At the r²SCAN level, Co<sub>4</sub>Fe<sub>3</sub>Ge (P4/mmm, no. 123) shows a partial DOS of Fe 3d states at E<sub>F</sub> per eV and Fe atom of 0.22, a partial DOS of Co 3d states at E<sub>F</sub> per eV and Co atom of 0.13, a partial DOS of Ge 4s states at E<sub>F</sub> per eV and Ge atom of 0.042 and a partial DOS of Ge 4p states at E<sub>F</sub> per eV and Ge atom of 0.23.
At the r²SCAN level, Pd<sub>2</sub>SbTe<sub>2</sub> (C2/m, no. 12) shows a partial DOS of Pd 4d states at E<sub>F</sub> per eV and Pd atom of 0.30, a partial DOS of Sb 5s states at E<sub>F</sub> per eV and Sb atom of 0.093, a partial DOS of Sb 5p states at E<sub>F</sub> per eV and Sb atom of 0.39, a partial DOS of Te 5s states at E<sub>F</sub> per eV and Te atom of 0.033 and a partial DOS of Te 5p states at E<sub>F</sub> per eV and Te atom of 0.55.
According to r²SCAN, Ag<sub>3</sub>La<sub>4</sub>Ru<sub>2</sub> (C2/c, no. 15) has a partial DOS of La 5d states at E<sub>F</sub> per eV and La atom of 0.99, a partial DOS of La 4f states at E<sub>F</sub> per eV and La atom of 0.090, a partial DOS of Ru 4d states at E<sub>F</sub> per eV and Ru atom of 0.44 and a partial DOS of Ag 4d states at E<sub>F</sub> per eV and Ag atom of 0.046.
According to r²SCAN, AlRu<sub>4</sub>Si<sub>3</sub> (I4/mmm, no. 139) has a partial DOS of Ru 4d states at E<sub>F</sub> per eV and Ru atom of 0.18, a partial DOS of Al 3p states at E<sub>F</sub> per eV and Al atom of 0.070 and a partial DOS of Si 3p states at E<sub>F</sub> per eV and Si atom of 0.075.
According to r²SCAN, CuIn<sub>6</sub>La (P4/mmm, no. 123) has a partial DOS of La 5d states at E<sub>F</sub> per eV and La atom of 0.40, a partial DOS of La 4f states at E<sub>F</sub> per eV and La atom of 0.22, a partial DOS of Cu 3d states at E<sub>F</sub> per eV and Cu atom of 0.035, a partial DOS of In 5s states at E<sub>F</sub> per eV and In atom of 0.063 and a partial DOS of In 5p states at E<sub>F</sub> per eV and In atom of 0.19.
According to r²SCAN, Au<sub>6</sub>NiZn<sub>2</sub> (C2/m, no. 12) has a partial DOS of Ni 3d states at E<sub>F</sub> per eV and Ni atom of 0.81, a partial DOS of Au 5d states at E<sub>F</sub> per eV and Au atom of 0.068 and a partial DOS of Zn 3d states at E<sub>F</sub> per eV and Zn atom of 0.005.
At the r²SCAN level, AgMg<sub>8</sub>Sn<sub>2</sub> (C2/m, no. 12) shows a partial DOS of Ag 4d states at E<sub>F</sub> per eV and Ag atom of 0.031, a partial DOS of Sn 5s states at E<sub>F</sub> per eV and Sn atom of 0.035 and a partial DOS of Sn 5p states at E<sub>F</sub> per eV and Sn atom of 0.28.
At the r²SCAN+rVV10 level, Sb3Te2Se2 (C2/m) shows a partial DOS of Sb 5s states at E<sub>F</sub> per eV and Sb atom of 0.020, a partial DOS of Sb 5p states at E<sub>F</sub> per eV and Sb atom of 0.56, a partial DOS of Te 5s states at E<sub>F</sub> per eV and Te atom of 0.030, a partial DOS of Te 5p states at E<sub>F</sub> per eV and Te atom of 0.21 and a partial DOS of Se 4p states at E<sub>F</sub> per eV and Se atom of 0.14.
According to r²SCAN, Mn<sub>3</sub>Si<sub>5</sub>Y<sub>2</sub> (P4/mnc, no. 128) has a partial DOS of Y 4d states at E<sub>F</sub> per eV and Y atom of 0.40, a partial DOS of Mn 3d states at E<sub>F</sub> per eV and Mn atom of 0.72 and a partial DOS of Si 3p states at E<sub>F</sub> per eV and Si atom of 0.15.
At the r²SCAN level, Ag<sub>2</sub>Au<sub>4</sub>Zn<sub>3</sub> (C2/m, no. 12) shows a partial DOS of Ag 4d states at E<sub>F</sub> per eV and Ag atom of 0.035, a partial DOS of Au 5d states at E<sub>F</sub> per eV and Au atom of 0.054 and a partial DOS of Zn 3d states at E<sub>F</sub> per eV and Zn atom of 0.005.
At the r²SCAN level, Ga<sub>8</sub>La<sub>3</sub>Pt<sub>3</sub> (C2/m, no. 12) shows a partial DOS of La 5d states at E<sub>F</sub> per eV and La atom of 0.53, a partial DOS of La 4f states at E<sub>F</sub> per eV and La atom of 0.089, a partial DOS of Pt 5d states at E<sub>F</sub> per eV and Pt atom of 0.21, a partial DOS of Ga 4s states at E<sub>F</sub> per eV and Ga atom of 0.045 and a partial DOS of Ga 4p states at E<sub>F</sub> per eV and Ga atom of 0.28.
At the r²SCAN level, BaF<sub>12</sub>Hg<sub>4</sub> (Im-3m, no. 229) shows a partial DOS of Ba 5d states at E<sub>F</sub> per eV and Ba atom of 0.006, a partial DOS of Hg 5d states at E<sub>F</sub> per eV and Hg atom of 0.44 and a partial DOS of F 2p states at E<sub>F</sub> per eV and F atom of 0.25.
According to r²SCAN, Ca<sub>5</sub>Cu<sub>2</sub>Mg (Immm, no. 71) has a partial DOS of Ca 3d states at E<sub>F</sub> per eV and Ca atom of 0.55 and a partial DOS of Cu 3d states at E<sub>F</sub> per eV and Cu atom of 0.041.
At the r²SCAN level, BiO<sub>7</sub>P<sub>2</sub> (P2<sub>1</sub>, no. 4) shows a partial DOS of Bi 6s states at E<sub>F</sub> per eV and Bi atom of 0.66, a partial DOS of Bi 6p states at E<sub>F</sub> per eV and Bi atom of 0.019, a partial DOS of P 3p states at E<sub>F</sub> per eV and P atom of 0.024 and a partial DOS of O 2p states at E<sub>F</sub> per eV and O atom of 0.27.
According to r²SCAN, Pd3Pt2In4 (C2/m) has a partial DOS of Pd 4d states at E<sub>F</sub> per eV and Pd atom of 0.20, a partial DOS of Pt 5d states at E<sub>F</sub> per eV and Pt atom of 0.20, a partial DOS of In 5s states at E<sub>F</sub> per eV and In atom of 0.054 and a partial DOS of In 5p states at E<sub>F</sub> per eV and In atom of 0.25.
At the r²SCAN level, Pd<sub>9</sub>TaY<sub>2</sub> (P4/mmm, no. 123) shows a partial DOS of Y 4d states at E<sub>F</sub> per eV and Y atom of 0.13, a partial DOS of Ta 5d states at E<sub>F</sub> per eV and Ta atom of 0.33 and a partial DOS of Pd 4d states at E<sub>F</sub> per eV and Pd atom of 0.032.
At the r²SCAN level, Ni14PtZn (Amm2) shows a partial DOS of Ni 3d states at E<sub>F</sub> per eV and Ni atom of 1.07, a partial DOS of Pt 5d states at E<sub>F</sub> per eV and Pt atom of 0.40 and a partial DOS of Zn 3d states at E<sub>F</sub> per eV and Zn atom of 0.014.
At the r²SCAN level, CrPt8Cu2 (C2/m) shows a partial DOS of Cr 3d states at E<sub>F</sub> per eV and Cr atom of 1.27, a partial DOS of Pt 5d states at E<sub>F</sub> per eV and Pt atom of 0.88 and a partial DOS of Cu 3d states at E<sub>F</sub> per eV and Cu atom of 0.28.
According to r²SCAN, FS<sub>2</sub>SnSr (P4/nmm, no. 129) has a partial DOS of Sr 4d states at E<sub>F</sub> per eV and Sr atom of 0.014, a partial DOS of Sn 5s states at E<sub>F</sub> per eV and Sn atom of 0.24, a partial DOS of Sn 5p states at E<sub>F</sub> per eV and Sn atom of 0.14, a partial DOS of S 3p states at E<sub>F</sub> per eV and S atom of 0.22 and a partial DOS of F 2p states at E<sub>F</sub> per eV and F atom of 0.004.
According to r²SCAN, Ag<sub>5</sub>AlPd<sub>6</sub> (Cmmm, no. 65) has a partial DOS of Pd 4d states at E<sub>F</sub> per eV and Pd atom of 0.14, a partial DOS of Ag 4d states at E<sub>F</sub> per eV and Ag atom of 0.049 and a partial DOS of Al 3p states at E<sub>F</sub> per eV and Al atom of 0.26.
At the r²SCAN level, Au<sub>3</sub>ORb<sub>6</sub> (R-3, no. 148) shows a partial DOS of Au 5d states at E<sub>F</sub> per eV and Au atom of 0.005 and a partial DOS of O 2p states at E<sub>F</sub> per eV and O atom of 0.11.
According to r²SCAN, CdHg<sub>2</sub>Th (Fm-3m, no. 225) has a partial DOS of Th 6d states at E<sub>F</sub> per eV and Th atom of 0.59, a partial DOS of Th 5f states at E<sub>F</sub> per eV and Th atom of 0.36, a partial DOS of Hg 5d states at E<sub>F</sub> per eV and Hg atom of 0.016 and a partial DOS of Cd 4d states at E<sub>F</sub> per eV and Cd atom of 0.006.
At the r²SCAN level, La10GaSi5 (C2) shows a partial DOS of La 5d states at E<sub>F</sub> per eV and La atom of 0.96, a partial DOS of La 4f states at E<sub>F</sub> per eV and La atom of 0.090, a partial DOS of Ga 4s states at E<sub>F</sub> per eV and Ga atom of 0.020, a partial DOS of Ga 4p states at E<sub>F</sub> per eV and Ga atom of 0.29 and a partial DOS of Si 3p states at E<sub>F</sub> per eV and Si atom of 0.16.
According to r²SCAN, Rh<sub>5</sub>Sr<sub>2</sub>Zn<sub>5</sub> (Pmmm, no. 47) has a partial DOS of Sr 4d states at E<sub>F</sub> per eV and Sr atom of 0.23, a partial DOS of Rh 4d states at E<sub>F</sub> per eV and Rh atom of 0.64 and a partial DOS of Zn 3d states at E<sub>F</sub> per eV and Zn atom of 0.013.